NO adsorbed on the Rh(211) surface
functional: detailed balance with unit sticking on r2SCAN+rVV10//rev-vdW-DF2
remark: the same calculation in rev-vdW-DF2 missed its lab check on binding energies; the slab's lower magnetic state isn't used
desorption rate constant at 200 °C, log10(k/s⁻¹): -14.3
desorption rate constant at 300 °C, log10(k/s⁻¹): -9.0
desorption rate constant at 400 °C, log10(k/s⁻¹): -5.3

amorphous SiO2 with 4.1 OH per nm², etch step (*O)SiF3 + HBr(g) → *OH + SiBrF3(g) (HBr breaking the last Si-O back bond; once the site has reacted with 2 HF), at the Si that starts bonded to F at 1.56, F at 1.57, F at 1.57 and O at 1.60 Å, whose 1.60 Å bond breaks, 1.45 nm² cell
functional: r2SCAN+rVV10
remark: one patch of a glass that a learned potential made; one site of one small amorphous model; the surface is metastable, as it has a lower form
Si-Br distance at the transition state (a bond that the reaction forms): 2.76 Å
O-H distance at the transition state (a bond that the reaction forms): 1.05 Å
scissile Br–H bond length in the transition structure: 1.93 Å
scissile Si–O bond length in the transition structure: 1.72 Å

amorphous In-Ga-Zn oxide (In:Ga:Zn = 3:1:2), O atom (bonded to 1 In and 3 Zn; 2.90 Å from the defect) at interstitial H (charge -1; as H on metal; nearest metals In at 1.8 Å, Ga at 2.2 Å, Zn at 2.3 Å, In at 3.1 Å and In at 3.3 Å)
functional: LAK on r2SCAN geometries
remark: such values missed their lab check; a learned potential made the glass; usually not the lowest form at this charge
oxygen-17 quadrupolar coupling C_Q: -2.59 MHz

reactant complex of the gas-phase ligand exchange IrCp(CO)2 + Al(CH3)3 → Ir(CH3)(CO)2 + Al(CH3)2Cp, multiplicity = 1
functional: ωB97X-D3(BJ)
distance between the Al and C atoms that become bonded in the reaction: 3.24 Å
aluminum-carbon bond order from Mayer analysis for the bond that the reaction forms: 0.06

H2O on unpassivated amorphous HfO2, intact molecule, surface coverage 0.84 nm^-2
functional: r2SCAN+rVV10
remark: one small patch, and a learned potential made the glass; at best metastable, as a reacted form is lower in r2SCAN+rVV10
net Bader charge of the adsorbate: 0.00 e
shift in the local vacuum level above the surface upon adsorption: -0.09 eV

gaseous dichlorodioxochromium (CrO2Cl2), O atom (bonded to Cr; one of 2 alike), molecule in vacuo
functional: HSE06 ΔSCF on r2SCAN+rVV10 geometries
vacuum-referenced O 1s core-level binding energy calibrated against one experimental peak: 538.87 eV
XPS chemical shift of O 1s vs. O bonded to 2 H in H2O(g): -1.03 eV

CH3C(CH)NCHCHN on the Al/Ni-terminated (110) surface of NiAl
functional: rev-vdW-DF2
shortest C–Ni bond length between adsorbate and surface: 2.06 Å
shortest C–Al bond length between adsorbate and surface: 2.25 Å
shortest N–Al bond length between adsorbate and surface: 1.93 Å
shortest N–Ni bond length between adsorbate and surface: 2.04 Å
longest C–C bond in the adsorbed species: 1.50 Å
longest intra-adsorbate C-N bond length: 1.39 Å

reaction Ru(acac)3* → Ru(CH3C(O)CHC(CH2)O)(acac)2* + H* on Ru(0001) precovered with 13.2 Al per nm², 1.59 nm² cell, acac: acetylacetonate
functional: rev-vdW-DF2
remark: the surface itself rearranges; the search may have missed a lower arrangement of the layer
breaking C-H bond distance at the TS: 1.53 Å
magnitude of the imaginary frequency at the transition state in the rigid-slab approximation: 1268 cm⁻¹

the gas-phase dissociative electron attachment e⁻ + AlH(AsH3) → AlH⁻ + AsH3
functional: r2SCAN-D4//ωB97X-D3(BJ)
remark: not checked against measurements; the neutral has a lower form
0 K thermochemical limit for the reaction: -0.16 eV

the reaction CpH* → (Cp)* + H* on Al-terminated RuAl(100)
functional: RPBE//rev-vdW-DF2
ETS − EIS, with the adsorbed reactant as initial state: 0.78 eV
ETS relative to the gas-phase reactant: 0.17 eV

rock-salt YAs (space group Fm-3m), r2SCAN structure
functional: r2SCAN with spin–orbit coupling + Boltzmann transport with a constant relaxation time
remark: the same calculation in r2SCAN missed its lab check on Hall coefficients for a constant mean free path; the mean Hall coefficient's sign depends on the scattering that is assumed
ordinary low-field Hall coefficient RH at 295 K (negative for electrons): -30.0 ×10⁻¹⁰ m³/C

bare C54 TiSi2(001) surface, reaction [C4H9S]* + HfCl4 → Cl* + [C4H9S]HfCl3 at a full inhibitor layer of butanethiol (bound by BuSH → C4H9S* + H*; 5.1 per nm²), less one molecule per cell,, simulation cell cross-section 1.57 nm²
functional: rev-vdW-DF2//r2SCAN+rVV10
remark: not checked against measurements; from a constrained structure, not a true saddle; the products lie above the transition state; the slab has a lower form; the top may be a constrained point on the way into the layer
TS energy relative to separated reactants: 0.03 eV

gaseous AlMe3(C2H4), name: (ethylene)trimethylaluminium
functional: ωB97X-D3(BJ)
zero-point energy: 4.376 eV

amorphous Si3N4 with 4.3 NH2 and 4.3 NH per nm², reaction N-[C4H8O]* + Hf(MeCp)2Me(OMe) → N-Hf(MeCp)2(OMe)* + [C4H8O]Me* (Hf(MeCp)2Me(OMe) = methoxo(methyl)bis(methylcyclopentadienyl)hafnium) at a full inhibitor layer of butanal (bound by butanal → C4H8O*; 0.9 per nm²), 1.16 nm² cell, gas at 10 Pa
functional: transition-state theory on r2SCAN+rVV10
remark: not checked against measurements; a structure isn't fully relaxed; from a constrained structure, not a true saddle; its edge-sharing tetrahedra may be unusually reactive; one patch of a glass that a learned potential made; the slab has a lower form; with estimated vibrations
log10(A / s⁻¹) for the reaction from the adsorbed state at 250 °C: 10.5
base-10 logarithm of the unimolecular rate constant from the adsorbed state in s⁻¹ at 250 °C: -32.4

decomposition of surface-bound CH3NH2 to surface-bound CH3NH and hydrogen adatom on Mo(110)
functional: harmonic transition-state theory on rev-vdW-DF2
remark: this method missed its lab check on barriers
log10(k1/s⁻¹), forward step, T = 200 °C: 6.4
log10(k1/s⁻¹), forward step, T = 300 °C: 7.5
log10(k1/s⁻¹), forward step, T = 400 °C: 8.3
300 °C reverse rate constant per site at unit coverages, log10(k/s⁻¹): -0.3
log10 of the fraction of gas-phase collisions with the surface that lead to reaction at 300 °C: 0.0

Al(CH3)Cl2 adsorbate on γ-phase TiAl(110) with Al termination
functional: detailed balance with unit sticking on r2SCAN+rVV10//rev-vdW-DF2
remark: the same calculation in rev-vdW-DF2 missed its lab check on binding energies; the slab's lower magnetic state isn't used
desorption rate constant at 200 °C, log10(k/s⁻¹): -2.0
desorption rate constant at 300 °C, log10(k/s⁻¹): 1.3
desorption rate constant at 400 °C, log10(k/s⁻¹): 3.6

(33-61) twin boundary in TaN with the WC structure
functional: RPBE
remark: not checked against measurements
grain boundary energy: 2.454 J m-2

fluorite-type nickel disilicide, Zn_{Ni} defect
functional: r2SCAN
remark: not checked against measurements
diagonal component of the isotropic elastic dipole tensor, P11 = P22 = P33 (positive for lattice expansion): 11.5 eV

amorphous InGaZnO4, Zn atom (bonded to 4 O; 3.94 Å from the defect) at an O vacancy (charge +2; the missing O was bonded to 1 Ga and 2 Zn; nearest metals Zn at 2.3 Å, Zn at 3.0 Å, Ga at 3.4 Å, Zn at 3.5 Å and Ga at 3.6 Å)
functional: r2SCAN
remark: not checked against measurements; a learned potential made the glass; includes a lasting rearrangement of the glass; without the cell's charged background, about 0.2 eV higher per unit of positive charge; with the core hole its sign may differ
initial-state ΔBE(Zn 1s) vs. the Zn mean in the defect-free film: 0.01 eV
initial-state chemical shift of the Zn 1s XPS binding energy from the same atom's defect-free value: -0.18 eV

wurtzite zinc monoxide, Er_{Zn} defect, direction-averaged, q = +1, n_def = 1e20 cm⁻³, carrier-phonon scattering not included
functional: PBEsol (partly with r2SCAN force constants) + T-matrix and Boltzmann transport
remark: the same calculation in r2SCAN missed its lab check on dopants that give free carriers; the defect's scattering is probably a little low
lattice thermal conductivity at room temperature with defect scattering from force-constant changes only: 33.2 W m⁻¹ K⁻¹

gaseous Re(NH2), name: amidorhenium
functional: PBE0-D3(BJ)//ωB97X-D3(BJ)
remark: not checked against measurements; includes a large, rough spin-orbit shift; a structure keeps a stray imaginary mode
negative-ion vertical detachment energy: 0.74 eV

alpha-aluminium oxide (space group R-3c), N_{i} defect, charge 0, spin 1/2, about C1 symmetry, nucleus: O with 4 Al at 1.86 to 1.99 Å, 2.52 Å from the atom with the most spin
functional: HSE06
¹⁷O hyperfine coupling (Axx + Ayy + Azz)/3: -4.60 MHz
¹⁷O dipolar hyperfine coupling T (A∥ = a_iso + 2T): -1.87 MHz
eQV_zz/h at the ¹⁷O nucleus: 2.19 MHz
ηQ: 0.55
∫(ρ↑ − ρ↓) dV over the atom's Voronoi cell: 0.009 electrons
PAW-sphere s spin population of the atom: 0.001 electrons

a single Cu adatom at a close-packed step, with Al in every second site of its edge, of Cu(100)
functional: r2SCAN+rVV10
remark: this method missed its lab check on metal adatoms; the added element's arrangement is assumed
adsorption energy at the base of the step, with respect to an isolated atom (negative means binding): -3.844 eV

gaseous Zr(SiH3)(OMe)3, name: trimethoxo(silyl)zirconium
functional: ωB97M-V without VV10//ωB97X-D3(BJ)
net dipole moment: 4.23 D